an N dangling bond (backed by two Si) with Se in place of the N near the interface of Si2N2O on Si(001) (distance from interface 1 into the amorphous Si2N2O: 0.4 Å) was studied in HSE06 (remark: one site in one model; this method missed its lab check), where its one third of the trace of the 77Se hyperfine tensor A, atom with the most spin, charge state +1 equals -12.6 MHz.